Simulation summary

According to LAK on r2SCAN geometries, an O atom (bonded to 1 In, 1 Ga and 1 Zn; 2.16 Å from the defect) at an O vacancy with one H 2.1 Å away (charge -1; as H on metal; the missing O was bonded to 1 Ga and 3 Zn; the metals nearest to the vacant site are Ga at 1.7 Å, Zn at 1.8 Å, Zn at 2.0 Å, Zn at 2.6 Å and Zn at 2.7 Å) in InGaZnO4 (amorphous, quench rate = 270 K/ps) (remark: such values missed their lab check; a learned potential made the glass; it may ionize in a larger cell; metals trap two of the electrons, and in HSE06 such forms are almost never as stable as charge +1; includes a lasting rearrangement of the glass) has a ¹⁷O quadrupolar coupling constant C_Q of 5.09 MHz.
According to r2SCAN, P on Si's site next to interstitial H in ZrSiO4 in I41/amd (charge -2) has a net atomic charge from Bader analysis for one Zr atom 2.9 Å from the center of the defect of 2.73 e, a partial charge q from Bader analysis of one Si atom 3.0 Å away from the defect center, the lower in signed value of 2 types there of 3.11 e, a q_Bader(Si) for one atom 3.0 Å from the defect center (higher of 2 distinct values at this distance) of 3.18 e, a net atomic charge from Bader analysis for one O atom 3.1 Å from the center of the defect of -1.47 e, a net atomic charge from Bader analysis for one O atom 3.2 Å from the center of the defect of -1.49 e and a net atomic charge from Bader analysis for one O atom 3.3 Å from the center of the defect of -1.46 e.
According to r2SCAN+rVV10 on rev-vdW-DF2 geometries, an ordered monolayer of the carboxylic acid C5H10O2 (R-COOH → RCOO* + ½ H2, R = butyl) on theta-TaN(0001) terminated by Ta (molecular coverage 4.48 nm⁻², 1 per periodic cell) (remark: this kind of calculation missed its lab check; such changes were mostly too negative; a carboxylate has bent over, and binds through its carbon too) has a work function shift ΔΦ on coating of -2.57 eV.
At the TASK on r2SCAN geometries level, heavily doped ZnTe (F-43m) with 1.56% substitution of Te by Sb ([Sb] = 2.8×10²⁰ cm⁻³) (ordered doping with neutral centers, lattice parameters constrained to undoped r2SCAN+rVV10 values, excluding spin-orbit coupling) (remark: not checked against measurements; its carriers are neither clearly free nor bound) shows a shift of the conduction band minimum on doping, referenced to the host atomic cores of 0.026 eV, an unfolded weight at the conduction band edge E_c of 98 % and an atom-projected weight of Sb at the conduction band edge E_C of 0.4 %.